DFT results

PBEsol gives Pb$_2$GaO$_3$Br (#129) (at 9 GPa) a harmonic mean of the directional hole effective masses of 0.625 mₑ.
r²SCAN predicts that NaHg$_2$GaS$_4$ (#121) (+0.75% biaxial strain in the (001) plane) has a harmonic mean of the directional hole effective masses of 0.400 mₑ, a strain energy per atom of 0.340 meV per atom and an average in-plane stress (tensile positive) of 0.269 GPa.
EV93 predicts that Ba$_2$CaMoO$_6$ (#12) (remark: doubtful) has a harmonic mean of the directional hole effective masses of 4.536 mₑ.
rev-vdW-DF2 gives copper(I) phosphate (#164) (remark: doubtful) a harmonic mean of the directional hole effective masses of 2.518 mₑ.
vdW-DF2 predicts that beta-aluminum titanate (+1% uniaxial strain along [001]) has a harmonic mean of the directional hole effective masses of 1.095 mₑ.
GLLB-SC predicts that 4H-silicon carbide (+2.4% shear strain between [1-100] and [0001]) has a harmonic mean of the directional hole effective masses of 0.644 mₑ. When unstrained SiC (4H, P63mc) is measured, the hole mass is 1 m_e (density-of-states).
GLLB-SC predicts that MgZn$_5$Se$_2$Te$_4$ (#156) (-1.2% biaxial strain in the (0001) plane) has a harmonic mean of the directional hole effective masses of 0.324 mₑ.
HSE06 predicts that wolframite-type gallium tantalate (+2% biaxial strain in the (001) plane) (remark: doubtful) has a harmonic mean of the directional hole effective masses of 1.388 mₑ.
r²SCAN gives Zn$_2$LaBiO$_6$ (#148) (remark: doubtful) a harmonic mean of the directional hole effective masses of 1.547 mₑ.
r2SCAN+D3(BJ) gives Al$_6$GaP$_4$As$_3$ (#160) a harmonic mean of the directional hole effective masses of 0.318 mₑ.
GLLB-SC predicts that cubic barium zirconate (-2% biaxial strain in the (110) plane) has a harmonic mean of the directional hole effective masses of 1.365 mₑ.
r²SCAN gives HfZr$_3$SnO$_{10}$ (#160) a harmonic mean of the directional hole effective masses of 0.872 mₑ.
r²SCAN gives X2-Y2SiO5 (C2/c) (+2% biaxial strain in the (001) plane) (remark: doubtful) a harmonic mean of the directional hole effective masses of 2.197 mₑ.
rev-vdW-DF2 predicts that BaAg2C2O6 (P-3) (on the lattice of PbAg2C2O6) (remark: doubtful) has a harmonic mean of the directional hole effective masses of 2.647 mₑ.
vdW-DF-cx gives Zr$_4$IrRh$_3$As$_4$ (#215) a harmonic mean of the directional hole effective masses of 0.329 mₑ.
r2SCAN+D3(BJ) gives selenium dioxide (#26) (+2% biaxial strain in the (010) plane, other dimensions held) a harmonic mean of the directional hole effective masses of 2.266 mₑ, a median photon energy hν for optical transitions of 7.193 eV, a strain energy per atom of 2.357 meV per atom and an average in-plane stress (tensile positive) of 1.694 GPa.